Calculated properties

We ran PBEsol on B2 ScRu [Pm-3m] and found that its density of states within about 0.2 eV of the Fermi energy is 0.896 states/eV per atom, its mean Fermi velocity ⟨vF⟩ is 5.320 10⁵ m/s, its directionally averaged bare plasma frequency is 7.551 eV and its directionally averaged resistivity–mean free path product is 6.264 10⁻¹⁶ Ω m².